GdAg24InAl6F48 in P-1, triclinic by r2SCANh -> calculated density 6.04 g cm⁻³, energy above the lowest-energy combination of other phases 15 meV per atom
Dy5Lu3Ir2Ga2 in F-43m by DFT-r2SCAN -> calculated density 10.58 g cm⁻³, DOS at the Fermi level 0.43 per eV per atom
antiperovskite La3AlN in Pm-3m by DFT-r2SCAN -> calculated density 5.74 g cm⁻³, energy above the lowest-energy combination of other phases -64 meV per atom, cohesion energy 4.92 eV per atom, DOS at the Fermi level 0.46 per eV per atom
BaNbCN in Cmce, orthorhombic by DFT-r2SCAN -> calculated density 5.32 g cm⁻³, energy above the lowest-energy combination of other phases 215 meV per atom, cohesion energy 5.87 eV per atom
La11AgNb4O28 in P1, triclinic by DFT-r2SCAN -> calculated density 6.24 g cm⁻³, energy above the lowest-energy combination of other phases 27 meV per atom, cohesion energy 6.79 eV per atom
Y3ZrTiPt3 in P-31m by DFT-r2SCAN -> calculated density 9.59 g cm⁻³, energy above the lowest-energy combination of other phases 57 meV per atom, cohesion energy 5.97 eV per atom, DOS at the Fermi level 1.03 per eV per atom
CsGe2Nb8Te8 in P422, tetragonal by r2SCAN+rVV10 -> calculated density 6.43 g cm⁻³, energy above the lowest-energy combination of other phases -29 meV per atom, cohesion energy 5.05 eV per atom, DOS at the Fermi level 0.12 per eV per atom
Zr8Co7Bi8 in Pm, monoclinic by DFT-r2SCAN -> calculated density 9.95 g cm⁻³, energy above the lowest-energy combination of other phases 38 meV per atom, cohesion energy 4.60 eV per atom, DOS at the Fermi level 0.28 per eV per atom
Hf5As4 in P-3m1, trigonal by DFT-r2SCAN -> calculated density 10.76 g cm⁻³, energy above the lowest-energy combination of other phases 132 meV per atom, cohesion energy 5.76 eV per atom, DOS at the Fermi level 0.39 per eV per atom
SmPtSb in F-43m by DFT-r2SCAN -> calculated density 10.48 g cm⁻³, energy above the lowest-energy combination of other phases -144 meV per atom
Zr2WC3 in C2/m, monoclinic by DFT-r2SCAN -> calculated density 9.32 g cm⁻³, cohesion energy 7.68 eV per atom, DOS at the Fermi level 0.29 per eV per atom
AgCuReCl6 in P21, monoclinic by optB86b-vdW -> calculated density 4.68 g cm⁻³, energy above the lowest-energy combination of other phases 54 meV per atom
FeTi16V7O40 in P-1, triclinic by r2SCAN+U -> calculated density 4.40 g cm⁻³, energy above the lowest-energy combination of other phases 17 meV per atom
Li7Zn8N8 in F-43m, cubic by DFT-r2SCAN -> calculated density 5.04 g cm⁻³, energy above the lowest-energy combination of other phases 36 meV per atom, cohesion energy 2.98 eV per atom, DOS at the Fermi level 0.20 per eV per atom
AuPO3 in C2/c, monoclinic by r2SCAN+rVV10 -> calculated density 6.06 g cm⁻³, energy above the lowest-energy combination of other phases 72 meV per atom, cohesion energy 4.70 eV per atom
Al3F11 in C2/m by DFT-r2SCAN -> calculated density 3.17 g cm⁻³, energy above the lowest-energy combination of other phases 11 meV per atom, cohesion energy 4.76 eV per atom